Simulation summary

compound & system & functional & remark & VBO vs. wurtzite phase, anion-site alignment [eV] & ΔCBM vs. wurtzite, anion alignment [eV] \\
\hline
h-BN-like layered hexagonal BeO (layers held flat) & variable-cell relaxation to zero stress & HSE06 on r²SCAN+rVV10 geometries & not checked against measurements & -0.22 & -2.00 \\
layered hexagonal (held flat) Al0.75Sc0.25N with Ca on 8.33% of the cation sites and Ti on 8.33% of the cation sites & stress-free, one quasi-random Al28Sc12Ti4Ca4N48 cell & HSE06 on r²SCAN+rVV10 geometries & not checked against measurements & 0.53 & -0.14 \\